{"compound": "F-43m InSb containing 9.0×10²⁰ cm⁻³ of Zn_In defects (6.25% of In sites)", "system": "periodic array of neutral dopants, at the undoped r2SCAN+rVV10 lattice, no spin-orbit coupling", "method": "LAK on r²SCAN geometries", "remark": "not checked against measurements", "valence band maximum minus Fermi energy for the pristine crystal with an equal number of holes in the rigid-band picture [eV]": 0.305, "DOS(EF) of the pristine host under equivalent rigid-band hole doping [per eV per cm³]": 4.9e+21}
{"compound": "amorphous phase of In-Ga-Zn-O with 3:1:1 cation stoichiometry", "system": "In atom (bonded to 5 O; 2.29 Å from the defect) at an O vacancy holding one H (charge +1; as H on metal; the missing O was bonded to 4 In; nearest metals In at 2.1 Å, In at 2.3 Å, In at 2.3 Å, In at 2.5 Å and In at 3.1 Å)", "method": "LAK on r²SCAN geometries", "remark": "such values missed their lab check, which had only other elements; a learned potential made the glass", "indium-115 quadrupolar coupling C_Q [MHz]": -295}
{"compound": "diamond-cubic Ge", "space_group": "Fd-3m, cubic", "system": "point defect Cr_Ge, at the measured lattice, charge 0, spin 1, about Td symmetry, nucleus: Ge with 4 Ge at 2.44 to 2.45 Å, 4.01 Å from the atom with the most spin, mean of 12 alike", "method": "HSE", "remark": "may be spin-contaminated; the isotropic part lacks core polarization", "smallest-magnitude principal value of the ⁷³Ge hyperfine tensor [MHz]": -1.53, "⁷³Ge A-tensor principal component (second largest in magnitude) [MHz]": -2.88, "⁷³Ge principal hyperfine coupling constant (largest in magnitude) [MHz]": -3.05}
{"compound": "Si(100)-(2×1), with one H on each dimer atom", "system": "etch step (*Si)2(*SiH)SiH + F2(g) → (*Si)(*SiH)SiHF + *SiF (F2 breaking the Si-Si back bond; biaxially strained by -2%), 1.14 nm² cell", "method": "rev-vdW-DF2//r²SCAN+rVV10", "remark": "not checked against measurements", "ΔE (separated reactants → product) [eV]": -6.46}
{"compound": "dissociation of adsorbed Al(CH3)3 into adsorbed Al(CH3)2 and CH3 on the Al/Ni-terminated NiAl(110) surface already bearing 7.5 CH3 per nm²", "system": "0.94 nm² cell", "method": "optB88-vdW//rev-vdW-DF2", "remark": "the same calculation in rev-vdW-DF2 missed its lab check on clean surfaces' barriers; the layer rearranges into a higher form than its reference, and a lower one may exist; an adsorbed state may be short-lived; the layer rearranges into a lower form than its reference; the layer has a lower arrangement that the search missed; the barrier may be too high, as the path starts above the reactants' lowest state; the saddle has no imaginary mode on a rigid slab", "reverse reaction barrier with respect to separately adsorbed products [eV]": 0.88}
{"compound": "bare AlN(10-10)", "system": "ordered monolayer of the amine C12H27N (R-NH2 → RNH2*, R = dodecyl), 2.59 molecules per nm², 2 per cell", "method": "r²SCAN+rVV10 on rev-vdW-DF2 geometries", "remark": "not checked against measurements; protons moved, so the layer isn't quite the equation's product", "reaction energy per molecule relative to the uncoated surface and gas-phase molecules (negative = favorable) [eV]": -3.55}
{"compound": "gaseous RuH(OC6H5)(dmbd)(CO)2", "system": "dmbd: 2,3-dimethylbutadiene", "method": "ωB97X-D3(BJ)", "dipole moment μ [D]": 5.67}
{"compound": "Co1 Si1", "space_group": "P213, cubic", "system": "point defect I_i, most stable site, I takes a site of Si and pushes that atom out, I next to 6 Co and 7 Si, one Si atom moved from its own site to a site of Co, host Co displaced off the lattice sites", "method": "r²SCAN", "partial charge on iodine from Bader analysis [e]": -0.02, "volume of the I atom's Bader basin [Å³]": 17.0}
{"compound": "3C-SiC", "space_group": "F-43m", "system": "Pt on Si's site, 3C polytype, charge +1, spin 1/2, about C1 symmetry, nucleus: C with 3 Si at 1.86 to 1.91 Å and 1 Pt at 2.02 Å, 2.02 Å from the atom with the most spin", "method": "HSE", "A(¹³C) principal value (smallest in magnitude) [MHz]": 0.07, "principal ¹³C hyperfine coupling constant of intermediate magnitude [MHz]": 1.80, "¹³C hyperfine tensor eigenvalue with the largest absolute value [MHz]": 37.6, "core-polarization contribution to the ¹³C isotropic hyperfine coupling constant [MHz]": -12.7}
{"compound": "β-Si3N4(0001) covered with OH (6.0 nm⁻²) and NH (6.0 nm⁻²)", "system": "band of the antisymmetric C-H stretch of CH3 bonded to N (the higher in wavenumber of 2 such; 3 modes per cell) at the reacting site after the step O-H* + Hf(NMe2)4 → O-Hf(NMe2)3* + HNMe2, 1.5 nm² cell", "method": "rev-vdW-DF2", "remark": "the product may have lower forms", "average bond length for the stretching mode [Å]": 1.101}
{"compound": "an extra Mn atom in amorphous InGaZnO4", "system": "charge +3, mean over cells", "method": "r²SCAN+rVV10 on r²SCAN geometries", "remark": "not checked against measurements; a learned potential made the glass; a lower path may be missing", "migration energy barrier to a distance of 10 Å, referenced to the lowest site [eV]": 3.10}
{"compound": "amorphous In-Ga-Zn oxide (In:Ga:Zn = 1:3:6)", "system": "Zn atom (bonded to 4 O; 3.45 Å from the defect) at an O vacancy holding one H (charge -1; as H on metal; the missing O was bonded to 2 Ga and 1 Zn; nearest metals Ga at 1.7 Å, Zn at 1.9 Å, Ga at 2.5 Å, Zn at 3.2 Å and Ga at 3.3 Å)", "method": "HSE06 on r²SCAN geometries", "remark": "such values missed their lab check; a learned potential made the glass; it may ionize in a larger cell; metals trap two of the electrons, and in HSE06 such forms are almost never as stable as charge +1", "⁶⁷Zn C_Q [MHz]": 13.4}
{"compound": "zinc-blende CdTe", "space_group": "F-43m", "system": "Ga on Cd's site", "method": "HSE", "remark": "a further charge may be stable; this method missed its lab check", "highest stable charge state [e]": 1, "minimum stable charge state [e]": 0.00}
{"compound": "α-Al2O3", "space_group": "R-3c", "system": "Ga on Al's site next to interstitial H, net spin 1 μB at charge 0 and 0 μB at charge -1", "method": "HSE", "remark": "one charge is never the lowest (negative U)", "mass-weighted atomic displacement between the relaxed 0 and -1 charge states [amu^½ Å]": 2.89, "ΔR_max between charge states 0 and -1 [Å]": 0.27}
{"compound": "rutile TiO2 with 1 In for Ti and 1 Cl for O in 16 formula units", "system": "lowest arrangement found, stress-free, space group Cm, the ideal rutile cell's axes a ≤ b", "method": "PBEsol on r²SCAN+rVV10 geometries", "remark": "not checked against measurements; the rutile cell can't hold a distortion that may lower it", "⟨Z*aa⟩ of O [e]": -2.88, "mean oxygen dynamical effective charge along the b axis [e]": -2.85, "avg. O Born effective charge (BEC, cc component) [e]": -3.56, "⟨Z*aa⟩ of Cl [e]": -1.18, "mean chlorine dynamical effective charge along the b axis [e]": -1.27, "avg. Cl Born effective charge (BEC, cc component) [e]": -1.50}
{"compound": "a-Ga-Zn-O (cation ratio Ga:Zn = 5:1)", "system": "Zn atom (bonded to 5 O; 3.56 Å from the defect) at an O vacancy holding one H (charge +1; as H on metal; the missing O was bonded to 3 Ga; nearest metals Ga at 1.9 Å, Ga at 2.0 Å, Ga at 2.3 Å, Ga at 3.4 Å and Ga at 3.4 Å)", "method": "LAK on r²SCAN geometries", "remark": "such values missed their lab check; a learned potential made the glass", "⁶⁷Zn C_Q [MHz]": -11.8}
{"compound": "amorphous In-Ga-Zn oxide (In:Ga:Zn = 3:2:1)", "system": "O atom (neighbours In at 2.06 Å (which has 5 O), In at 2.07 Å (6 O), In at 2.13 Å (5 O)), defect-free, quenched sample 6, 1 eV broadening, energy scale calibrated to ZnO's measured peak", "method": "r²SCAN with a full core hole", "remark": "not checked against measurements; a learned potential made the glass", "absolute height of the 1st of 3 peaks in the oxygen K-edge absorption spectrum [Mb]": 0.99, "σ_peak (O K-edge, 2nd of 3 peaks) [Mb]": 0.64, "O K-edge XANES intensity at the top of peak 3 of 3 (as a cross section) [Mb]": 0.74}
{"compound": "breaking of the Si-O bond in a cluster model of SiO2, Si(OH)F2-OSiH3, on reaction with HF in the aqueous phase", "system": "1 further explicit water, etchant at 1 mol/L, associative path", "method": "ωB97M-V/SMD//B3LYP-D4", "remark": "this method missed its lab check", "Gibbs energy change ΔG for forming the prereaction complex from the separated reactants at 25 °C [kJ/mol]": 21.5, "first transition-state free energy with respect to infinitely separated reactants (silicon–fluorine bond formation and hydrogen transfer, 25 °C) [kJ/mol]": 39.8, "ΔG of the first intermediate (adduct) vs. separated reactants at 25 °C [kJ/mol]": 38.9, "relative free energy of the second transition structure (H transfer) at 25 °C, with the sum of the isolated reactants set to zero [kJ/mol]": 42.1, "second-intermediate free energy referenced to the free reactants (adduct, 25 °C) [kJ/mol]": 11.2, "Gibbs energy ΔG of transition state 3 (involving 2 hydrogen transfers) at 25 °C referenced to the reactants at infinite separation [kJ/mol]": 50.4}
{"compound": "fluorinated (10-10) facet of wurtzite-phase ZnO carrying 11.9 F per square nanometre", "system": "ligand transfer F* + HI → I* + HF, which hands I to a top Zn atom (originally bonded to 4 F and 1 O), 1.34 nm² cell", "method": "rev-vdW-DF2//r²SCAN+rVV10", "remark": "not checked against measurements; the surface is metastable, as it has a lower form", "energy of the deepest minimum found relative to the separated reactants [eV]": -1.30, "reaction energy from the deepest bound state found to the separated products [eV]": 0.46}
{"compound": "Nb in place of one Ni atom 3.4 Å below the ferromagnetic Ni(100) surface", "method": "rev-vdW-DF2", "remark": "this method missed its lab check on pure metals", "substitution energy of Nb for Ni relative to solid Nb and ferromagnetic bulk Ni [eV]": -0.77, "solute segregation energy (zero at the corresponding site 5.2 Å deep, negative where this site is more stable) [eV]": 0.01}
{"compound": "Al(N(CH3)2)F2* → Al(N(CH3)2)F* + F* on the Al/Ru-terminated RuAl(110) surface", "method": "r²SCAN+rVV10//rev-vdW-DF2", "remark": "the same calculation in rev-vdW-DF2 missed its lab check; the slab's lower magnetic state isn't used", "activation energy from the adsorbed reactant [eV]": 0.92, "transition-state level on the energy profile, with the gas-phase reactant as zero [eV]": -1.68}
{"compound": "a single Cr adatom on Pt(100)", "method": "transition-state theory on r²SCAN+rVV10", "remark": "this method missed its lab check on barriers", "adatom hop rate per path along the easy diffusion direction at 25 °C [s⁻¹]": 0.0063, "adatom hop rate per path along the easy diffusion direction at 100 °C [s⁻¹]": 6.0, "adatom hop rate per path along the easy diffusion direction at 250 °C [s⁻¹]": 15000, "adatom hop rate per path along the easy diffusion direction at 400 °C [s⁻¹]": 1.1e+06}
{"compound": "amorphous In-Zn oxide (In:Zn = 2:1)", "system": "O atom (of a hydroxyl; neighbours In at 2.13 Å (which has 6 O), In at 2.16 Å (6 O); H at 0.992 Å; 0.99 Å from the defect) at interstitial H (charge +1; as a hydroxyl; nearest metals In at 2.6 Å, In at 2.7 Å, In at 3.0 Å, In at 3.1 Å and In at 3.1 Å)", "method": "HSE06 on r²SCAN geometries", "remark": "such values missed their lab check; a learned potential made the glass; includes a lasting rearrangement of the glass; the sign means little, as η is near 1", "¹⁷O quadrupolar coupling constant C_Q [MHz]": -4.88, "asymmetry parameter of the nuclear quadrupole interaction": 0.99}
{"compound": "the aqueous cleavage of the Si-Br bond of SiH3-Br by water (helped by HF)", "system": "3 further explicit waters, etchant at 1 mol/L, associative path", "method": "r²SCAN-D4/SMD//B3LYP-D4", "remark": "this method missed its lab check; the change with temperature is unreliable; another of the molecules may react from a side branch more easily; another path, with a much lower barrier, may be taken instead; rough, as its top isn't a saddle", "log10 of the pseudo-first-order Eyring rate constant per bond in s⁻¹ at 80 °C and 1 mol/L etchant": 7.3}
{"compound": "[Mo(C2H3O2)(H2O)5]2+ (solvent: water)", "system": "octahedral, quartet, ligand bound by 1 carboxyl O; ligand, in any protonation state: acetate", "method": "B3LYP-D4/C-PCM with no outer waters", "bond distance between the molybdenum centre and the carboxyl O donor atom [Å]": 2.056, "shortest Mo–O(water) distance [Å]": 2.124, "maximum Mo–O distance to coordinated water [Å]": 2.172}
{"compound": "hafnon (HfSiO4)", "system": "P_Si-Ti_Hf associate, charge 0, spin 1/2, about C2v symmetry, nucleus: P with 4 O at 1.52 to 1.56 Å, part of the defect, 3.22 Å from the atom with the most spin", "method": "HSE", "remark": "the isotropic part lacks core polarization", "smallest-magnitude principal value of the ³¹P hyperfine tensor [MHz]": 0.38, "³¹P principal hyperfine coupling constant (intermediate in magnitude) [MHz]": 0.38, "³¹P A-tensor principal component of greatest magnitude [MHz]": -2.50}
{"compound": "hydroxylated monoclinic ZrO2(-111), with 4.5 bridging OH per nm²", "system": "Si atom (bonded to 4 F, and to 2 O of the surface) of intact adsorbed SiF4, coverage 0.75 per nm²", "method": "r²SCAN ΔSCF on r²SCAN+rVV10 geometries", "remark": "its lab check passed, but had no case like this; a bond of the surface opens", "BE(Si 2p3/2) relative to E_vac of the surface prior to adsorption (single-line experimental calibration) [eV]": 107.96}
{"compound": "underdense amorphous InGaZnO4 of density 5.24 g/cm³", "system": "Ga atom (with a share of the trapped electrons; neighbours O at 1.88, 1.89 and 1.93 Å; nearest metal Ga at 2.56 Å; 1.48 Å from the defect) at an O vacancy with one H 2.8 Å away (charge -1; as H on metal; the missing O was bonded to 2 Ga and 2 Zn; the metals nearest to the vacant site are Ga at 1.5 Å, Ga at 1.6 Å, Zn at 2.5 Å, Zn at 2.8 Å and Ga at 3.6 Å)", "method": "r²SCAN ΔSCF", "remark": "not checked against measurements; a learned potential made the glass; metals trap two of the electrons, and in HSE06 such forms are almost never as stable as charge +1; without the cell's charged background, about 0.2 eV higher per unit of positive charge", "Ga 2p binding energy relative to the average for gallium in the defect-free film [eV]": -0.47}
{"compound": "V_Al near the Al2O3/Al0.25Ga0.75N(0001) interface", "system": "6.0 Å into the Al0.25Ga0.75N from interface 1, the Ga face, (0001), of Al0.25Ga0.75N against Al2O3, at a site bonded to 4 N, Fermi level at the VBM of Al0.25Ga0.75N, against fcc Al", "method": "HISS", "remark": "one site in one model; the defect moves or rebonds away from this site; a hybrid's energy for a metal is a doubtful reference; not checked against measurements", "formation energy (q = +4) [eV]": 5.43, "formation energy (q = +3) [eV]": 6.04, "formation energy (q = +2) [eV]": 7.49}
{"compound": "bond scission in SiHN(CH3)2* to give N(CH3)2* and SiH* on NiSi(010) with a mixed Ni–Si termination (axis convention b < a < c)", "method": "RPBE//rev-vdW-DF2", "remark": "not checked against measurements", "surface reaction energy ΔE, each adsorbate in its own cell [eV]": 0.16}
{"compound": "Co1 Si2", "space_group": "Fm-3m, cubic", "system": "Sb on Si's site near Si on Co's site", "method": "LAK + defect scattering theory", "remark": "not checked against measurements; probably only metastable against splitting into two defects", "residual resistivity increase per at.% of defects, dilute limit [μΩ cm per at.%]": 9.02}
{"compound": "Si vacancy decorated with 3 H atoms near the interface of SiO2 on Si-strained Si0.75Ge0.25(001)", "system": "3.5 Å into the Si0.75Ge0.25 from interface 1", "method": "HSE", "remark": "one site in one model; a nearby site is lower; a lower state of another sort isn't counted; includes a wider rearrangement of the stack; not checked against measurements", "binding energy (positive if bound) relative to 3 separate atoms of interstitial H 8.3 Å into the Si0.75Ge0.25 (Fermi level at the VBM of Si0.75Ge0.25) [eV]": 5.53, "binding energy (positive if bound) relative to 3 separate atoms of interstitial H 8.3 Å into the Si0.75Ge0.25 (Fermi level at mid-gap of Si0.75Ge0.25) [eV]": 6.86}